We ran SCAN+rVV10 on YScCu2O2Se2 (No. 99) and found that its hole mass (harmonic mean over directions) is 0.624 m_e.
We ran DFT-PBEsol on HfTi3Ge4 (Pmmm) and found that its volume is 16.3 Å³ per atom.
When NbAu6Ag (No. 12) (-3.6% [001] uniaxial strain) is calculated with DFT (r2SCAN), the density of states within about 0.2 eV of the Fermi level is 0.432 states/eV per atom, the energy relative to the unstrained cell is 4.428 meV/atom and the uniaxial stress, positive in tension is -2.145 GPa.
We ran SevenNet-l3i5 (machine-learned potential) on Fe4CoNi3 (No. 42) (remark: not the ground state) and found that its bulk modulus is 82 GPa.
When SrNi4O8 (R-3m) is calculated with WC, the density of states within about 0.4 eV of the Fermi level is 0.589 states/eV per atom, the spin polarisation near the Fermi level is 27.12 % and the largest spin moment on one atom is 1.225 μB.
We ran PBEsol+D3(BJ) on In3GaAs3P (No. 123) (biaxial ε∥ = -2.4%, (001) plane) and found that its density of states within about 0.2 eV of the Fermi level is 0.525 states/eV per atom.
We ran DFT-PBEsol on TmCuGe (No. 186) (-1.2% [11-20] uniaxial strain) and found that its net moment is 0.52 μB per atom.
When Al2Se3 (No. 33) is calculated with DD-r2SCANH, the calculated band gap is 2.15 eV. In experiments on Al2Se3 (wurtzite, P63mc), the band gap is 3.1 eV (298 K).
When YGaI2Cl2 (No. 2) (biaxial ε∥ = +2%, (001) plane) is calculated with vdW-DF (remark: doubtful), the hole mass (harmonic mean over directions) is 0.824 m_e.
We ran r2SCAN+D3(BJ) on C2H4N2S2 (No. 14) and found that its mean distance from the S site to its first shell of neighbours is 1.654 Å.
When La3CuZrS7 (No. 173) (biaxial ε∥ = +2.4%, (10-10) plane) is calculated with DFT (r2SCAN), the volume is 24.5 Å³ per atom.
We ran DFT (LDA) on Cu5Pd (P4/mmm) and found that its volume is 11.6 Å³ per atom.
We ran DFT (r2SCAN) on FeCo8 (No. 139) (+0.8% [100] uniaxial strain) and found that its density of states within about 0.2 eV of the Fermi level is 0.688 states/eV per atom, its spin polarisation near the Fermi level is -64.35 % and its largest spin moment on one atom is 2.817 μB.
We ran SevenNet-0 (machine-learned potential) on Sc2CrAg (No. 123) and found that its volume is 18.8 Å³ per atom.
When Zn2OCl2 (Fddd) is calculated with MACE-MPA-0+D3(BJ) (machine-learned potential), the volume is 17.1 Å³ per atom.
When ordered Sn0.4Si0.2Ge0.4 (No. 160) is calculated with revTPSS, the volume is 27.1 Å³ per atom.
We ran DFT-PBEsol on ordered ZnS0.25Te0.75 (No. 215) and found that its hole mass (harmonic mean over directions) is 0.202 m_e.
We ran DFT (r2SCAN) on BaLi4Sb2 (No. 166) (sheared by +6.75% between the [0001] and [11-20] axes) and found that its mean distance to the nearest neighbour is 2.897 Å, its shortest distance from Li to its first shell of neighbours is 2.766 Å and its longest distance from Li to its first shell of neighbours is 3.269 Å.
When Pb4Sn3Se2Te5 (No. 160) (biaxial ε∥ = -1.5%, (0001) plane) is calculated with DFT (r2SCAN), the lattice constant a is 4.429 Å, the lattice constant c is 78.94 Å, the density is 7.357 g/cm³, the mean distance to the nearest neighbour is 3.085 Å, the shortest distance from Sn to its first shell of neighbours is 2.950 Å and the longest distance from Sn to its first shell of neighbours is 3.272 Å.
When Pt4Mn3Fe (No. 139) (with the lattice vectors of Ni4Mn3Fe) is calculated with DFT (r2SCAN) (remark: doubtful: it relaxed to a cell whose proportions differ from the given one's by over 8%), the transverse speed of sound in a polycrystal is 2.275 km/s and the elastic Debye temperature is 332.9 K.
We ran DFT-PBEsol on Cd5HgS5Se (No. 8) and found that its mean electron mass is 0.08 electron masses.
We ran DFT (r2SCAN) on γ-Ni2SiO4 (P = 10 GPa) and found that its mean electron mass is 1.31 electron masses.
When NaInCr2O8 (C2/m) (on the lattice of NaGaCr2O8) is calculated with B3PW91, the calculated smallest direct gap is 4.248 eV.
We ran DFT-PBEsol on Ta4CoAl3 (No. 8) and found that its volume is 15.8 Å³ per atom.